DFT results

Task: estimate the PBEsol result for a neutral Si-site vacancy in ordered Sn0.5Ge0.25Si0.25 in P-4m2 (cell size N_atoms = 32).
Answer: computed electronic gap between occupied and empty levels 0.000 eV

Q: What does PBE give for Sb substituting for Se (site 1 of 5) in TeSe5 in P1 (10% Sb)?
A: The computed electronic gap between occupied and empty levels is 0.000 eV.

Task: estimate the PBE result for a Sn substitutional on As (site 2 of 2) in ordered InAs0.75Sb0.25 in Amm2 (16.7% Sn substitution).
Answer: computed electronic gap between occupied and empty levels 0.000 eV

Q: What does r2SCAN+D3(BJ) give for Bi substituting for Te in trigonal Te in P3221 (under +1.6% of biaxial strain in the (0001) plane, 11.1% Bi)?
A: The computed electronic gap between occupied and empty levels is 0.000 eV.

Task: estimate the r2SCAN result for a Sn substitutional on Tl (10-fold site) in tetragonal thallium monosulfide in I4/mcm (1 in every 16 substituted).
Answer: computed electronic gap between occupied and empty levels 0.000 eV

Q: What does HSE06 give for a neutral Ge-site vacancy (site 2 of 3) in SnGe3Si8 in P3m1 (cell size N_atoms = 36) (remark: doubtful: the moment doesn't fit the electron count, so bands are partly filled on this k-mesh)?
A: The computed electronic gap between occupied and empty levels is 0.000 eV, the total magnetization of the cell is 0.500 μB and the maximum spin magnetic moment on a single atom is 0.066 μB.

Task: estimate the PBEsol result for a Zn substitutional on Ga (site 2 of 4) in ordered In0.2Ga0.8Sb in Cm (1 in every 12 substituted).
Answer: computed electronic gap between occupied and empty levels 0.000 eV

Q: What does PBE0@PBE give for the neutral Al self-interstitial in ordered Ga0.5Al0.5N in P3m1 (cell size N_atoms = 36)?
A: The computed electronic gap between occupied and empty levels is 1.734 eV, the total magnetization of the cell is 1 μB and the maximum spin magnetic moment on a single atom is 0.158 μB.

Q: What does HSE06 give for a neutral Ge vacancy in GeSi5 in P3m1 (24-atom cell) (remark: doubtful: the step to a band edge, which was taken from another method's bands, may not hold here)?
A: The computed electronic gap between occupied and empty levels is 0.000 eV.

Task: estimate the LDA result for a substitutional As impurity (site 2 of 2) in silicon-XII (6.25% As substitution).
Answer: computed electronic gap between occupied and empty levels 0.000 eV

Task: estimate the PBE+D3(BJ) result for rhombohedral antimony(III) telluride (remark: doubtful: the k-points may have missed a band edge, or a crossing of bands).
Answer: computed electronic gap between occupied and empty levels 0.098 eV

Q: What does PBE0 give for a neutral P-site vacancy (site 5 of 6) in In3Ga2AlP6 in P3m1 (cell size N_atoms = 36)?
A: The computed electronic gap between occupied and empty levels is 0.000 eV and the maximum spin magnetic moment on a single atom is 0.167 μB.